Simulation summary

| Compound | Space group | Case | Method | Remark | Result |
|---|---|---|---|---|---|
| L12 Pt3In | Pm-3m | after r2SCAN structural relaxation | HSE06 + Boltzmann transport with a constant relaxation time | the same calculation in r2SCAN missed its lab check on Hall coefficients for a constant mean free path | ordinary Hall effect (OHE) coefficient at 295 K (weak field, negative for electrons) 2.71 ×10⁻¹⁰ m³/C |
| Ir2Si | Pnma | r²SCAN geometry, b < a < c setting | r²SCAN + spin-orbit coupling + Boltzmann transport with a constant relaxation time | the same calculation in r2SCAN missed its lab check on Hall coefficients for a constant mean free path; a component's sign depends on the scattering that is assumed | normal Hall coefficient at 295 K (low field along a, negative for n-type conduction) 5.49 ×10⁻¹⁰ m³/C; ordinary low-field Hall coefficient RH for B ∥ b at 295 K (negative for electrons) 0.318 ×10⁻¹⁰ m³/C; 295 K low-field ordinary Hall coefficient (B along c, electrons negative, holes positive) 0.887 ×10⁻¹⁰ m³/C; ordinary Hall coefficient R0 in the weak-field limit at 295 K, averaged over directions (negative for electron-like carriers) 2.23 ×10⁻¹⁰ m³/C |
| Li2PtGa | F-43m | r2SCAN structure | LAK + Boltzmann transport with a constant mean free path | the same calculation in r2SCAN missed its lab check; the mean Hall coefficient's sign depends on the scattering that is assumed | ordinary Hall effect (OHE) coefficient at 295 K (weak field, negative for electrons) -0.272 ×10⁻¹⁰ m³/C |
| ScHCl | R-3m | r2SCAN structure | PBEsol + Boltzmann transport with a constant relaxation time | the same calculation in r2SCAN missed its lab check on Hall coefficients for a constant mean free path; without dispersion, so weakly bound layers or chains may lie too far apart; a component's sign depends on the scattering that is assumed; so anisotropic that a polycrystal's value can lie far from the mean; numerically unsure, as it hardly conducts in one direction | normal Hall coefficient at 295 K (low field along a, negative for n-type conduction) -32.0 ×10⁻¹⁰ m³/C; 295 K low-field ordinary Hall coefficient (B along c, electrons negative, holes positive) 20.1 ×10⁻¹⁰ m³/C; ordinary Hall coefficient R0 in the weak-field limit at 295 K, averaged over directions (negative for electron-like carriers) -14.7 ×10⁻¹⁰ m³/C |
| Lu5Ge3 | P63/mcm | after r2SCAN structural relaxation | HSE06 + Boltzmann transport with a constant mean free path | the same calculation in r2SCAN missed its lab check | normal Hall coefficient at 295 K (low field along a, negative for n-type conduction) -6.44 ×10⁻¹⁰ m³/C; 295 K low-field ordinary Hall coefficient (B along c, electrons negative, holes positive) -22.8 ×10⁻¹⁰ m³/C; ordinary Hall coefficient R0 in the weak-field limit at 295 K, averaged over directions (negative for electron-like carriers) -11.9 ×10⁻¹⁰ m³/C |
| LuRh | Pm-3m | after r2SCAN structural relaxation | r²SCAN + Boltzmann transport with a constant mean free path | this method missed its lab check; the mean Hall coefficient's sign depends on the scattering that is assumed; the bands' parts of the mean Hall coefficient nearly cancel, so unequal scattering could change even its sign | ordinary Hall effect (OHE) coefficient at 295 K (weak field, negative for electrons) -0.024 ×10⁻¹⁰ m³/C |
| LaPtSi2 | Cmcm | r2SCAN structure, axes c < a < b | LAK + Boltzmann transport with a constant mean free path | the same calculation in r2SCAN missed its lab check; so anisotropic that a polycrystal's value can lie far from the mean | normal Hall coefficient at 295 K (low field along a, negative for n-type conduction) 4.62 ×10⁻¹⁰ m³/C; ordinary low-field Hall coefficient RH for B ∥ b at 295 K (negative for electrons) 2.07 ×10⁻¹⁰ m³/C; 295 K low-field ordinary Hall coefficient (B along c, electrons negative, holes positive) 3.80 ×10⁻¹⁰ m³/C; ordinary Hall coefficient R0 in the weak-field limit at 295 K, averaged over directions (negative for electron-like carriers) 3.50 ×10⁻¹⁰ m³/C |
| Pd7Ga3 | C2/m | r2SCAN structure, axes b < c < a | HSE06 + Boltzmann transport with a constant mean free path | the same calculation in r2SCAN missed its lab check; so anisotropic that a polycrystal's value can lie far from the mean | ordinary Hall coefficient R0 in the weak-field limit at 295 K, averaged over directions (negative for electron-like carriers) 0.359 ×10⁻¹⁰ m³/C |